Compound	Symmetry	System	Theory	Remark	Result
tungsten (W)	Pm-3n	lithium diffusing by the vacancy mechanism, substitutional on the W site, paired with V_W	r²SCAN	-	Bader atomic charge of lithium in the transition-state configuration 0.82 e; transition-state lithium magnetic moment 0 μB; relaxation volume at the saddle point -9.7 Å³; shortest Li-W interatomic distance at the saddle point 2.49 Å
amorphous In-Zn-O with In:Zn = 1:2	-	O atom (neighbours In at 2.06 Å (which has 4 O), In at 2.15 Å (6 O), In at 2.29 Å (6 O); 2.64 Å from the defect) at interstitial H (charge -1; as H on metal; nearest metals Zn at 1.8 Å, In at 2.0 Å, In at 2.1 Å, Zn at 2.9 Å and Zn at 2.9 Å)	r2SCAN ΔSCF	not checked against measurements; a learned potential made the glass; usually not the lowest form at this charge; includes a lasting rearrangement of the glass; without the cell's charged background, about 0.2 eV higher per unit of positive charge	O 1s core-level shift (CLS) from the mean O binding energy in the pristine film -0.79 eV
hydroxylated rutile SnO2(110) (OH_t 4.7 nm⁻², OH_br 4.7 nm⁻²)	-	O atom (in CH4InO; bonded to H and In; accepting 2 H bonds from O) of the adsorbed product of the step O-InMe2* + H2O → O-InMe(OH)* + CH4 (earlier: InMe3 binds at O-H and loses Me as CH4), adsorbed at a surface density of 0.78 × 10¹⁴ per cm²	PBEsol ΔSCF on r2SCAN+rVV10 geometries	its lab check passed, but had no case like this; the product may have lower forms	O 1s core-level binding energy (CLBE, from the surface's pre-adsorption vacuum level, aligned to one measured peak) 537.33 eV; binding energy offset of the oxygen 1s photoemission peak from the substrate's own peak 1.39 eV
oxidative attack of H2O2 together with HCl on the Si–Si bond of the silicon model cluster Si(SiH3)2F-SiH3 in water	-	+3 explicit H2O, [preassociated etchant] = 1 M, one-step oxidation	ωB97M-V/SMD//B3LYP-D4	this method missed its lab check	free energy of activation ΔG_act (25 °C, max. rise from reactants or any prior minimum) 103.4 kJ mol⁻¹; log10 of the Eyring rate constant per bond (s⁻¹) at 25 °C and 1 M preassociated etchant -5.3
SiMe3(OMe) adsorbed on Si(111), with one H on each top Si atom	-	0.87 intact molecules per nm²	CCSD(T)-corrected RPA+rSE//r2SCAN+rVV10	not checked against measurements	E_slab+ads − E_slab − E_ads,free -0.30 eV
ordered Hf0.5Zr0.5O2	Pc	point defect C_O, O position, neighbour shell 2 Hf + 2 Zr averaging 2.19 Å, spin moment 1 μB at q = +5, 0 μB at q = +4	DD-r2SCAN	it has rearranged away from the named sites; one charge is never the lowest (negative U); an unsure charge correction; a lower structure may be missing; such barriers missed their lab check, and real ones can be far lower	classical e⁻ capture barrier (CCD curve crossing, q_initial = +5) 1.50 eV; ΔEb for e⁻ capture (Marcus), initial charge state +5 1.00 eV
elementary step CH3CH(CH3)NCHCH3* → CH3CH(CH3)NCCH3* + H* on the Al/Cu-terminated θ-CuAl2(101) surface	-	-	optB88-vdW//rev-vdW-DF2	not checked against measurements	reaction energy E_rxn, non-interacting separate adsorbates 0.10 eV
single adatom of Zr on a one-layer-thick WS2 sheet	-	-	r2SCAN+rVV10	this method missed its lab check on barriers; the adatom is metastable, as it's lower once it enters or rearranges the surface	lowest-barrier direction's hop activation energy 0.481 eV
OH2_Se defect in free-standing single-layer 2H-WSe2	-	-	r2SCAN+rVV10	the same atoms are lower as another defect; a lower bound, as the guest's own compounds aren't counted; not checked against measurements	formation energy in the neutral charge state in the W-rich limit, with O and H referenced to gas-phase O2 and H2, respectively -0.75 eV; formation energy in the neutral charge state in the Se-rich limit, with O and H referenced to gas-phase O2 and H2, respectively 0.06 eV
interstitial C at the asymmetric 52.2° grain boundary (3 -4 0)/(2 -11 10) (Σ75) in fcc Ir	-	site ranked 113 of 160 from the most stable by a learned potential, 0.9 solute atoms per nm²	GGA-PBEsol	not checked against measurements	segregation energy E_seg, referenced to the lowest-energy site in bulk Ir (negative means segregation is favorable) -0.28 eV
an Al vacancy near the interface of Al2O3 on Al0.25Ga0.75N(0001)	-	3.4 Å into the Al0.25Ga0.75N from interface 1, the Ga face, (0001), of Al0.25Ga0.75N against Al2O3, at a site bonded to 4 N	TASK	one site in one model; the defect moves or rebonds away from this site; a broken-symmetry spin state; the same calculation in HSE06 missed its lab check	thermodynamic charge transition level ε(+3/+1) referenced to the Al0.25Ga0.75N valence band maximum 0.29 eV
Si-site B substitution at the coincidence interface joining tetragonal MoSi2(110) to O-terminated α-quartz-type SiO2(0001)	-	areal solute density 1/1.59 nm⁻², commensurate 9:7 surface cells, θ = 19°, ε(SiO2) = 4.4%, 4%	r²SCAN	not checked against measurements; an idealized interface, with no sites tried inside the SiO2; the partner has distorted; the fracture surfaces are metastable; a lower, rearranged form isn't counted; the conductor would break within itself first; the bare oxygen-rich face may have a lower form	free-surface segregation energy (substitutional, bulk MoSi2 reference, solute on the MoSi2 fracture face, negative = binding) -1.08 eV